Calculated properties

r²SCAN run on IrO2F2 (Cc) finished: enthalpy of formation = -1.07 eV atom⁻¹
r²SCAN run on KCo4S4 (I4/mmm) finished: enthalpy of formation = -0.54 eV atom⁻¹
optB86b-vdW run on protactinium (R-3m) finished: enthalpy of formation = 0.01 eV atom⁻¹
r2SCANh run on Ac4BiO4Br (Cm) finished: enthalpy of formation = -3.13 eV atom⁻¹